crystal; system; functional; remark; O 1s core-level binding energy (CLBE, from the surface's pre-adsorption vacuum level, aligned to one measured peak) [eV]; binding energy offset of the oxygen 1s photoemission peak from the substrate's own peak [eV]
amorphous SiO2 bearing 4.1 OH groups per square nanometer; "O atom (in C8H20HfO4; bonded to C and Hf; one of 3 alike) of reacted Hf(OEt)4 (split into C6H15HfO3 (on O) and C2H5O (on Si)), coverage 0.34 per nm²"; PBEsol ΔSCF on r2SCAN+rVV10 geometries; "its lab check passed, but had no case like this; one small patch, and a learned potential made the glass; the surface is metastable, as it has a lower form; other products may be lower"; 536.41; -1.75